{"formula": "CeNi(BO3)2", "sg": "No. 148", "xc": "hybrid DFT (HSE06)", "Heyd–Scuseria–Ernzerhof (HSE06) bulk modulus B [GPa]": 151.2, "shear modulus calculated with the HSE06 hybrid functional [GPa]": 56, "Young's modulus calculated with HSE06 [GPa]": 149}
{"formula": "CuIn3As2Te2", "sg": "No. 115", "xc": "HSE06+D3", "Heyd–Scuseria–Ernzerhof (HSE06) bulk modulus B [GPa]": 60, "shear modulus calculated with the HSE06 hybrid functional [GPa]": 26, "Young's modulus calculated with HSE06 [GPa]": 68, "average acoustic velocity [km/s]": 2.32, "lowest shear modulus over all planes and directions [GPa]": 16.3}
{"formula": "Ga4SbAs3", "sg": "P-43m", "xc": "hybrid DFT (HSE06)", "Heyd–Scuseria–Ernzerhof (HSE06) bulk modulus B [GPa]": 66, "shear modulus calculated with the HSE06 hybrid functional [GPa]": 44, "Young's modulus calculated with HSE06 [GPa]": 107}
{"formula": "chalcopyrite AgAlTe2", "xc": "HSE06+D3", "Heyd–Scuseria–Ernzerhof (HSE06) bulk modulus B [GPa]": 54, "shear modulus calculated with the HSE06 hybrid functional [GPa]": 17, "Young's modulus calculated with HSE06 [GPa]": 47, "average acoustic velocity [km/s]": 1.984, "lowest shear modulus over all planes and directions [GPa]": 9.9}